First-principles data

[r2SCAN] FeTh2Se5 [C2/c, #15]: Fe phonon band center = 122 cm⁻¹, Th phonon band center = 89 cm⁻¹, Se phonon band center = 139 cm⁻¹
[r2SCAN] λ-PrBO3: Pr phonon band center = 136 cm⁻¹, B phonon band center = 916 cm⁻¹, O phonon band center = 475 cm⁻¹
[r2SCAN] MgCdZn2O4 [I-42m]: Mg phonon band center = 360 cm⁻¹, Cd phonon band center = 125 cm⁻¹, Zn phonon band center = 179 cm⁻¹, O phonon band center = 436 cm⁻¹
[r2SCAN] Nb5N6 [P6_3/mcm, #193]: Nb phonon band center = 221 cm⁻¹, N phonon band center = 533 cm⁻¹
[r2SCAN] Y3C4 [P4/mnc]: Y phonon band center = 166 cm⁻¹, C phonon band center = 550 cm⁻¹
[r2SCAN] Sr3Ce2PaN6 [C2/m]: Sr phonon band center = 134 cm⁻¹, Ce phonon band center = 139 cm⁻¹, Pa phonon band center = 139 cm⁻¹, N phonon band center = 315 cm⁻¹
[r2SCAN] hexagonal LaPO4: La phonon band center = 136 cm⁻¹, P phonon band center = 643 cm⁻¹, O phonon band center = 487 cm⁻¹
[r2SCAN] Mn2Al3 [P4_132, #213]: Mn phonon band center = 199 cm⁻¹, Al phonon band center = 262 cm⁻¹
[r2SCAN+rVV10] BiSb3Te6 [Cm, #8]: Bi phonon band center = 68 cm⁻¹, Sb phonon band center = 88 cm⁻¹, Te phonon band center = 89 cm⁻¹
[r2SCAN+rVV10] ordered SrSe0.8S0.2 [I4/mmm, #139]: Sr phonon band center = 118 cm⁻¹, Se phonon band center = 126 cm⁻¹, S phonon band center = 184 cm⁻¹
[r2SCAN] Ba4Ta2O9 [P63/m]: Ba phonon band center = 99 cm⁻¹, Ta phonon band center = 177 cm⁻¹, O phonon band center = 386 cm⁻¹
[r2SCAN] Cu3MnSe4 [P-43m]: Cu phonon band center = 137 cm⁻¹, Mn phonon band center = 218 cm⁻¹, Se phonon band center = 145 cm⁻¹
[r2SCAN] Zn2CrN3 [Cmc2_1, #36]: Zn phonon band center = 170 cm⁻¹, Cr phonon band center = 341 cm⁻¹, N phonon band center = 510 cm⁻¹
[r2SCAN+rVV10] PbICl [Pnma, #62]: Pb phonon band center = 47 cm⁻¹, I phonon band center = 72 cm⁻¹, Cl phonon band center = 155 cm⁻¹
[r2SCAN] Sn2OF5 [C2/m, #12]: Sn phonon band center = 183 cm⁻¹, O phonon band center = 482 cm⁻¹, F phonon band center = 281 cm⁻¹
[r2SCAN] Ba4Al5 [P6_3/mmc, #194]: Ba phonon band center = 72 cm⁻¹, Al phonon band center = 200 cm⁻¹
[r2SCAN] Gd3AlO [Pm-3m, #221]: Gd phonon band center = 102 cm⁻¹, Al phonon band center = 193 cm⁻¹, O phonon band center = 372 cm⁻¹
[r2SCAN] EuZrS3 [Pnma]: phonon band centre = 181 cm⁻¹, first-moment Debye temperature = 346 K, widest phononic band gap = 14 cm⁻¹, energy of zero-point lattice vibrations = 33.6 meV atom⁻¹, isochoric specific heat capacity (298 K) = 0.341 J/g·K
[r2SCAN+rVV10] RbTlSiS3 [C2/m]: Rb phonon band center = 69 cm⁻¹, Tl phonon band center = 45 cm⁻¹, Si phonon band center = 387 cm⁻¹, S phonon band center = 224 cm⁻¹
[r2SCAN] beta-K2SO4-type Cs2SeO4 [Pnma, #62]: Cs phonon band center = 60 cm⁻¹, Se phonon band center = 323 cm⁻¹, O phonon band center = 401 cm⁻¹
[r2SCAN] wurtzite AlAs: Al phonon band center = 302 cm⁻¹, As phonon band center = 176 cm⁻¹
[r2SCAN] CuSO4·H2O [P-1, #2]: Cu phonon band center = 193 cm⁻¹, H phonon band center = 1700 cm⁻¹, S phonon band center = 677 cm⁻¹, O phonon band center = 502 cm⁻¹
[r2SCAN] Ca3P4 [Fdd2, #43]: Ca phonon band center = 175 cm⁻¹, P phonon band center = 243 cm⁻¹
[r2SCAN] LiHSeO3 [P2_12_12_1, #19]: Li phonon band center = 407 cm⁻¹, H phonon band center = 1619 cm⁻¹, Se phonon band center = 241 cm⁻¹, O phonon band center = 423 cm⁻¹